{"formula": "transfer of one hydrogen atom from adsorbed Mo(OH)N to the Mo/N-terminated β-Mo2N(001) surface to leave adsorbed MoON", "xc": "rev-vdW-DF2", "d_TS(O-H), breaking bond [angstrom]": 1.34, "ν‡ (magnitude of the imaginary frequency, fixed slab) [cm⁻¹]": 1487, "transition-state net Bader charge of the adsorbate [e]": -1.04, "zero-point energy correction to the forward activation energy [eV]": -0.19}
{"formula": "the reaction Mo(OH)* → MoO* + H* on Si-terminated Mo3Si(110)", "xc": "rev-vdW-DF2", "remark": "the barrier may be too low, as DFT didn't follow the whole path", "d_TS(O-H), breaking bond [angstrom]": 1.37, "ν‡ (magnitude of the imaginary frequency, fixed slab) [cm⁻¹]": 1452, "transition-state net Bader charge of the adsorbate [e]": 0.12, "zero-point energy correction to the forward activation energy [eV]": -0.13}
{"formula": "step in which adsorbed CH3OH and adsorbed F react to give adsorbed CH3O and adsorbed HF on Rh(111)", "xc": "rev-vdW-DF2", "d_TS(O-H), breaking bond [angstrom]": 2.06, "forming H-F bond distance at the TS [angstrom]": 0.95, "ν‡ (magnitude of the imaginary frequency, fixed slab) [cm⁻¹]": 147, "transition-state net Bader charge of the adsorbate [e]": -0.48, "zero-point energy correction to the forward activation energy [eV]": -0.07}
{"formula": "CH2OH* → HCHO* + H* on Co/Si-terminated CoSi(100)", "xc": "rev-vdW-DF2", "d_TS(O-H), breaking bond [angstrom]": 1.34, "ν‡ (magnitude of the imaginary frequency, fixed slab) [cm⁻¹]": 1177, "transition-state net Bader charge of the adsorbate [e]": -0.71, "zero-point energy correction to the forward activation energy [eV]": -0.22}